## Ag₅Cu₃ in P2/m, #10
HSE03 results
calculated band gap: 0.00 eV